Computed values

At the r2SCAN level, ordered InAl0.5Ga0.5BP3 (P1) shows a hole mass (harmonic mean over directions) of 0.266 m_e, a highest zone-centre vibration of the computed cell of 689.6 cm⁻¹ and an energy of mixing from InGaBP3 and InAlBP3 in the Cm structure of 0.099 meV/atom.
According to r2SCAN+D3(BJ), ordered Sr0.5Ca0.5I0.75Br1.25 (Cm) has a hole mass (harmonic mean over directions) of 1.014 m_e, a highest zone-centre vibration of the computed cell of 210.7 cm⁻¹ and an energy of mixing from SrCaI4 and SrCaBr4 in the P2/m structure of 3.249 meV/atom.
At the LDA level, ordered In0.8Al0.2As0.2P0.8 (R3m) (remark: doubtful: the gap is so narrow that the bands may be inverted) shows a hole mass (harmonic mean over directions) of 0.090 m_e.
According to r2SCAN+D3(BJ), InYSb2S8 (C2/m) (remark: doubtful) has a hole mass (harmonic mean over directions) of 1.438 m_e.
According to r2SCAN+D3(BJ)-ATM, ordered Mg0.5Cd0.25Zn0.25S (Cm) has a hole mass (harmonic mean over directions) of 0.758 m_e.
According to r2SCAN, HgK2SiSe4 (I-42m) has a hole mass (harmonic mean over directions) of 1.140 m_e.
According to optB88-vdW, ordered Mg0.5Hg0.25Zn0.25Te (P-4m2) has a hole mass (harmonic mean over directions) of 0.271 m_e.
According to r2SCAN+D3(BJ), I8BrCl3 (P1) (remark: doubtful: it relaxed to a cell whose proportions differ from the given one's by over 8%) has a hole mass (harmonic mean over directions) of 1.368 m_e, a shear modulus (Hill average) of 4.04 GPa, a Young's modulus (Hill average) of 10.53 GPa, a highest zone-centre vibration of the computed cell of 250.8 cm⁻¹, an energy of mixing from I2Br and I2Cl in the C2 structure of 0.412 meV/atom and a Poisson's ratio (Hill average) of 0.304.
According to mBEEF, Bi3YO4Se2 (Amm2) has a hole mass (harmonic mean over directions) of 0.535 m_e and an energy of mixing from Bi2O2Se and Y2O2Se in the I4/mmm structure of 2.420 meV/atom.
At the r2SCAN+rVV10 level, Tl2Pb2S3 (C2/m) shows a hole mass (harmonic mean over directions) of 0.215 m_e.
According to TASK, Tl2ZnSe4 (I-4) has a hole mass (harmonic mean over directions) of 0.283 m_e.
According to HSE06, BiAlCa2O6 (I4/m) (remark: doubtful) has a hole mass (harmonic mean over directions) of 1.647 m_e.
At the r2SCAN level, YPO2S (P3m1) shows a hole mass (harmonic mean over directions) of 1.556 m_e.
According to rMS-RPBEl, Nb2LuLaO8 (Cm) has a hole mass (harmonic mean over directions) of 2.186 m_e and an energy of mixing from LaNbO4 and LuNbO4 in the Cmc21 structure of 9.119 meV/atom.
At the r2SCAN+rVV10 level, Sn2ZrSSe5 (P3m1) shows a hole mass (harmonic mean over directions) of 0.302 m_e.
At the LMBJ level, ordered Cd0.25Zn0.75S0.5Te0.5 (Pm) shows a hole mass (harmonic mean over directions) of 0.361 m_e.